Formula & Symmetry & System & Method & Result \\
\hline
hafnium orthosilicate (HfSiO$_4$) & #65 & +4.5% shear, axes [010] and [100] & DFT-PBEsol & mean distance to the nearest neighbour 1.849 Å; shortest distance from Si to its first shell of neighbours 1.770 Å; longest distance from Si to its first shell of neighbours 1.877 Å \\
GeSSeSn & #160 & (0001) plane strained biaxially by +2%, remaining dimensions unchanged & DFT-PBEsol & mean distance to the nearest neighbour 2.744 Å; shortest distance from Ge to its first shell of neighbours 2.724 Å; longest distance from Ge to its first shell of neighbours 2.898 Å \\